DFT (r2SCAN) run on MgYIr2Ga2 (P-3m1), +2% biaxial strain in the (0001) plane finished: volume = 17.9 A^3/atom
DFT-PBEsol run on NbTa2W3 (P2/m) finished: volume = 16.5 A^3/atom
rMS-RPBEl run on FrAuS (Cmcm) finished: volume = 43.4 A^3/atom
PET-OMAD-S (machine-learned potential) run on NiAlGe (F-43m), at 12 GPa finished: volume = 13.3 A^3/atom